Calculated properties

Mg2Pd3Zn (P4/mmm) was studied in r2SCAN, where its bulk modulus equals 118 GPa.